Calculated properties

r²SCAN predicts that Hf_Ta in intermetallic TaCo5 [Cmmm, orthorhombic] (1 out of 6) has a lattice constant a of 3.568 Å, a lattice constant b of 11.02 Å, a lattice constant c of 3.584 Å, a mean distance from the doped site to its 12 nearest neighbours of 2.628 Å and a change in volume per atom of 0.764 %.

r²SCAN gives Ba2LaTaO6 (barium lanthanum tantalum oxide) [R-3, rhombohedral] a lattice constant a of 6.156 Å and a lattice constant c of 14.80 Å.

r²SCAN gives Mg6Si2N [Fm-3m, cubic] a lattice constant a of 8.462 Å.

r²SCAN predicts that Al6AsSb5 [C2] has a lattice constant a of 13.62 Å, a lattice constant b of 6.090 Å and a lattice constant c of 8.618 Å.

HSE06 gives MgCd2ZnTe4 (magnesium cadmium zinc telluride) [P-42m, tetragonal] a lattice constant a of 6.438 Å, a lattice constant c of 6.417 Å, a density of 5.151 g/cm³, a mean distance to the nearest neighbour of 2.735 Å and a mean distance from Te to its 4 nearest neighbours of 2.786 Å.

HSE06 predicts that Na2SnBr4 [Cmmm] has a lattice constant a of 8.522 Å, a lattice constant b of 12.24 Å and a lattice constant c of 4.311 Å.

r²SCAN gives Sn_Bi in intermetallic Cs3Bi2 [C2/c, monoclinic] (12.5% Sn doping) a lattice constant a of 10.23 Å, a lattice constant b of 10.48 Å, a lattice constant c of 10.31 Å, a mean distance from the doped site to its nearest neighbour of 2.762 Å and a change in volume per atom of 0.483 %.

r²SCAN predicts that LaIrSbO [P4/nmm, tetragonal] has a lattice constant a of 4.221 Å, a lattice constant c of 9.024 Å, a density of 9.686 g/cm³, a mean distance to the nearest neighbour of 2.505 Å and a shortest distance between two atoms of 2.406 Å.

r²SCAN predicts that Zr2GaSb3 (zirconium gallium antimonide) [P-4m2, tetragonal] has a lattice constant a of 3.930 Å and a lattice constant c of 8.780 Å.

r²SCAN predicts that Ge_Ti in D019 Ti3In (1 out of 18) has a lattice constant a of 5.920 Å, a lattice constant c of 4.771 Å, a mean distance from the doped site to its 12 nearest neighbours of 2.917 Å and a change in volume per atom of -0.398 %.

r²SCAN predicts that intermetallic Pt9CuSn2 [P4/mmm, tetragonal] has a lattice constant a of 3.976 Å and a lattice constant c of 11.90 Å.

r2SCAN+D3(BJ) predicts that Ge3AsP2 [C2/m, monoclinic] has a lattice constant a of 15.71 Å, a lattice constant b of 3.676 Å, a lattice constant c of 9.422 Å, a density of 4.449 g/cm³, a mean distance to the nearest neighbour of 2.355 Å and a β of the conventional cell of 103.3 °.

r²SCAN predicts that Pt_Ni in Ni3Si (nickel silicide) [P63/mmc, hexagonal] (1 out of 18) has a lattice constant a of 4.976 Å, a lattice constant c of 3.982 Å, a mean distance from the doped site to its 12 nearest neighbours of 2.537 Å and a change in volume per atom of 2.530 %.

HSE06 gives Se_Zn (site 2 of 5) in ZnS (zinc sulfide) [Cm, monoclinic] (1 out of 15) a lattice constant a of 6.750 Å, a lattice constant b of 3.823 Å, a lattice constant c of 16.01 Å, a mean distance from the doped site to its 4 nearest neighbours of 2.636 Å and a change in volume per atom of 2.284 %.

r²SCAN predicts that ZrGe2O6 [C2/c, monoclinic] has a lattice constant a of 10.24 Å, a lattice constant b of 9.357 Å and a lattice constant c of 5.659 Å.

r2SCAN+D3(BJ) predicts that Bi_S (site 2 of 2) in Ga3Se2S [P3m1, trigonal] (1 out of 6) has a lattice constant a of 3.748 Å, a lattice constant c of 23.64 Å, a mean distance from the doped site to its 3 nearest neighbours of 2.645 Å and a change in volume per atom of 1.984 %.